Simulation summary

The reaction Ru(EtCp)* + H2 → RuH* + EtCpH on amorphous HfO<sub>2</sub> (6.7 OH per nm²) after chemisorption of (ethylcyclopentadienyl)(dimethylpentadienyl)ruthenium as O-Ru(EtCp)* at O-H* sites with release of Hdmpd (1.19 nm² cell) was studied in ωB97M-V//r2SCAN+rVV10 (remark: not checked against measurements; one patch of a glass that a learned potential made; the reference surface relaxed to a lower form), where its reaction energy from the separated reactants to the separated products equals 3.04 eV and its overall reaction energy, separated reactants to separated products (annealed surface) equals 2.54 eV.